disordered RuO$_{2}$/Ru(0001) with 3.8 OH nm⁻², a stand-in for ruthenium's native oxide, reaction Ru(chd)(CO)3 → Ru(chd)(CO)2* + CO (Ru(chd)(CO)3 = tricarbonyl(1,3-cyclohexadiene)ruthenium), at a gas pressure of 10 Pa, in a 1.57 nm² simulation cell by transition-state theory on rev-vdW-DF2//r2SCAN+rVV10 (remark: this method missed its lab check on sticking probabilities; a lower, reacted state exists; a structure isn't fully relaxed; its electronic state is in doubt; one patch of a glass that a learned potential made; other bonds change too; with estimated vibrations) => activation energy of the reaction from the adsorbed state, from the local Arrhenius slope at 250 °C 0.86 eV, common logarithm of the forward reaction rate coefficient (per second, from the adsorbed state) at 250 °C 3.7, log10 of the back-reaction rate constant in s⁻¹ at 250 °C 11.4, log10 of the fraction of impinging molecules that react at 250 °C -7.6